wurtzite AlN doped with 16.7% Sc on the cation sites, film orientation (0001), +2% biaxial strain, Al$_{40}$Sc$_{8}$N$_{48}$ simulation cell, one quasi-random structure
functional: PBEsol
remark: not checked against measurements
c-axis longitudinal speed of sound under open-circuit conditions: 9.11 km/s